First-principles data

Compound  Space group  System  Method  Remark  Result
a-SiO₂ (4.1 OH/nm²)  -  surface Si atom (bonded to 4 O, and to N of the adsorbate; 1.4 Å below the adsorbate-free surface's top heavy atom) beside intact adsorbed Zr(NMe2)4, adsorption density 0.69 nm⁻²  r2SCAN+rVV10  one small patch, and a learned potential made the glass; the surface is metastable, as it has a lower form; at best metastable, as a reacted form is lower  min. Si-O bond distance 1.65 Å; longest Si–O bond length 1.84 Å; length of the Si-N bond to the adsorbed species 1.93 Å
bare wurtzite ZnO(10-10) surface  -  Cl atom (in ClMoO2; bonded to Mo, and to Zn of the surface) of the adsorbed product of the step MoO2Cl2 → MoO2Cl* + Cl*, adsorption density 0.75 nm⁻²  HSE06 ΔSCF on r2SCAN+rVV10 geometries  not checked against measurements; the product may have lower forms  Cl 2p3/2 core-level shift (CLS) from the line of Cl bound to Mo in gas-phase MoO₂Cl₂ -2.18 eV
rhombohedral Bi₂Ge₃Te₆  R3m, No. 160  DFT-r2SCAN optimised crystal structure  DFT-HSE06  without dispersion, so weakly bound layers or chains may lie too far apart; its Fermi surface is small, so slight doping could change this greatly; it has a gap, or nearly one, in some functional, so may be no metal; this method found a gap on its coarse mesh, which may be false  specific Sharvin conductance, (0001) plane 0.0138 ×10¹⁵ S/m²; specific Sharvin conductance, (10-10) plane 0.0200 ×10¹⁵ S/m²; specific Sharvin conductance, (11-20) plane 0.0205 ×10¹⁵ S/m²; specific Sharvin conductance, (10-11) plane 0.0201 ×10¹⁵ S/m²
tetragonal WSi₂  I4/mmm, No. 139  (110) surface plane, C11b-type, relaxed 1×1 slab of thickness 15.9 Å, cleaved between layers 2.27 Å apart, each surface terminated by W and Si, W site at a depth of 2.33 Å from the outermost atom  DFT-r2SCAN  -  z − z_bulk (z along the outward surface normal) -0.03 Å; in-plane shift Δr_∥ from the bulk lattice site 0.00 Å; net Bader charge 0.12 e; shortest W-Si interatomic distance 2.587 Å
P_In point defect close to the HfO₂/InP(001) interface, In-terminated on the InP side  -  3.6 Å into the InP from interface 1, the upper cation-terminated (001) face of InP against HfO2, at a site bonded to 4 P, Fermi level at the VBM of InP, against black P and tetragonal In  DFT-r2SCAN  one site in one model; includes a wider rearrangement of the stack; its depth differs with its charge; not checked against measurements  E_f (q = +2) 0.79 eV; E_f (q = +1) 2.03 eV
orthorhombic Ni₃Sn  Pmmn, No. 59  cell chosen so that a < b  DFT-HSE06  not checked against measurements; this method has a lower state, which isn't used  specific Sharvin conductance, (111) plane 0.763 ×10¹⁵ S/m²; orientation-averaged ballistic conductance per unit area 0.754 ×10¹⁵ S/m²
cubic RuAl  Pm-3m, No. 221  (501) surface plane, unreconstructed, vicinal to Al-ended (100), lowest-energy edge termination in PBEsol at midway chemical potentials, whose least coordinated atom is Al with 6 neighbours, with 0.5 more Al atoms per period than the crystal and its terraces would have  LDA on rescaled PBEsol geometries  not checked against measurements  surface formation energy (chemical potentials midway between the pure elements' limits) 1.70 J/m²
interstitial O in amorphous In-Ga-Zn-O with an In:Ga:Zn atomic ratio of 1:2:1  -  at a site where it rests at charge 0 as a peroxide ion, with O bonded to Ga at 1.93 Å, Zn at 2.11 Å, and O bonded to Ga at 1.93 Å, In at 2.23 Å  HISS  a learned potential made the glass; not checked against measurements, and a related check on crystals missed; one site in one model  E_CBM - E(0/2−) 1.54 eV; E(0/2−) - E_VBM 2.18 eV
hydroxylated rutile-phase SnO₂(110) bearing 4.7 terminal and 4.7 bridging OH groups per nm²  -  reaction O-Sn(NMe2)3* → O-SnH(NMe2)2* + MeN=CH2 (β-hydride elimination; following O-H* + Sn(NMe2)4 → O-Sn(NMe2)3* + HNMe2; the grafted Sn is bonded to one O and one OH of the surface), slab model with a 1.29 nm² lateral cell  rev-vdW-DF2//r2SCAN+rVV10  not checked against measurements; sensitive to the slab's thickness  reaction energy including product desorption, at the best site found 1.08 eV
*Pt(CH₂CHCH₂) → *Pt(CH₂CHCH) + *H over Pt(111)  -  -  optB88-vdW//rev-vdW-DF2  the same calculation in rev-vdW-DF2 missed its lab check; the barrier may be too low, as DFT didn't follow the whole path  activation barrier relative to the adsorbed reactant 0.78 eV
gas-phase dissociation GeMe2(NH2)⁻ → GeMe(NH2) + CH3⁻  -  -  ωB97M-V//ωB97X-D3(BJ)  not checked against measurements  0 K dissociation energy 2.62 eV
CH₂CC* dissociation to CH₂* and C2* on the silicon-terminated (021) surface of C49-phase TiSi₂ (a < c < b setting)  -  -  RPBE//rev-vdW-DF2  -  activation barrier relative to the adsorbed reactant 1.33 eV
dissociation of adsorbed Ni(CH₂CHCH₂) into adsorbed Ni(CH₂CHCH) and an adsorbed H atom on Ni-terminated δ-Ni₂Si(100) (axes b < a < c)  -  -  RPBE//rev-vdW-DF2  this method puts whole depositions too far uphill  Δ_rE for separately adsorbed species 0.59 eV
product complex of the gas-phase silylation Nb(N(CH3)2)5 + SiH4 → Nb(N(CH3)2)4(SiH3) + HN(CH3)2  -  in the singlet electronic state  ωB97M-V//ωB97X-D3(BJ)  not checked against measurements  enthalpy relative to the separated reactants at 298 K 14.9 kJ mol⁻¹
vapor-phase elimination of atomic Cl from AlCl₂Br to give AlClBr  -  -  CCSD(T)//ωB97X-D3(BJ)  not checked against measurements  BDE(0 K) 4.93 eV
β-Ga₂O₃  C2/m, No. 12  H–Li defect pair (Hᵢ–Li_Ga), charge +1, at a 4-fold site of Ga, Cs symmetry, atom: the defect's H, with 1 O as neighbours  DFT-r2SCAN  further local modes may be missing  H···A distance (A = nearest acceptor faced by O–H, here O) 2.26 Å; R(O···O) to the nearest acceptor faced by the O–H group 3.05 Å; ∠O–H···O (nearest acceptor faced by O–H) 138 deg